Calculated properties

[LDA] Sc2VN3 in P-3m1: lowest zone-center optical phonon frequency (negative if imaginary) = 178.1 cm⁻¹
[PBEsol] Hf2CoCuGe2 in R3m: lowest zone-center optical phonon frequency (negative if imaginary) = 97.87 cm⁻¹
[PBEsol] ordered Hf0.6Zr0.4N in Immm: lowest zone-center optical phonon frequency (negative if imaginary) = 103.6 cm⁻¹
[PBEsol] IrRuSi2 in P4/mmm: lowest zone-center optical phonon frequency (negative if imaginary) = 99.74 cm⁻¹
[PET-MAD-S 1.6 (machine-learned potential)] Ge3MoSi3W2 in Cm: lowest zone-center optical phonon frequency (negative if imaginary) = 149.7 cm⁻¹
[PET-OMat-S (machine-learned potential)] MoNTi in I41md: lowest zone-center optical phonon frequency (negative if imaginary) = 121.8 cm⁻¹
[PBEsol] half-Heusler HfNiSi: lowest zone-center optical phonon frequency (negative if imaginary) = 247.5 cm⁻¹
[PET-OMat-S (machine-learned potential)] ordered Sn0.5Ge0.5Se0.25Te0.75 in Cm: lowest zone-center optical phonon frequency (negative if imaginary) = 41.13 cm⁻¹
[MACE-MPA-0 (machine-learned potential)] Co2Cu in C2/m: lowest zone-center optical phonon frequency (negative if imaginary) = 121.4 cm⁻¹
[PET-OMAD-S+D3(BJ) (machine-learned potential)] BiSbSeTe2 in C2/m: lowest zone-center optical phonon frequency (negative if imaginary) = 42.95 cm⁻¹
[MACE-MPA-0 (machine-learned potential)] ordered In0.2Ga0.8P in R3m: lowest zone-center optical phonon frequency (negative if imaginary) = 48.65 cm⁻¹
[MACE-MPA-0 (machine-learned potential)] Fe5Mn in P2/m: lowest zone-center optical phonon frequency (negative if imaginary) = 116.1 cm⁻¹
[SevenNet-0 (machine-learned potential)] Cr3Fe4 in C2/m: lowest zone-center optical phonon frequency (negative if imaginary) = 60.80 cm⁻¹
[PBE] O4TiW in I-4m2: lowest zone-center optical phonon frequency (negative if imaginary) = 123.6 cm⁻¹
[rev-vdW-DF2] boron phosphide in P63/mmc: lowest zone-center optical phonon frequency (negative if imaginary) = 45.82 cm⁻¹
[MACE-MPA-0+D3(BJ) (machine-learned potential)] MgO4Sn3 in Pmm2: lowest zone-center optical phonon frequency (negative if imaginary) = 69.09 cm⁻¹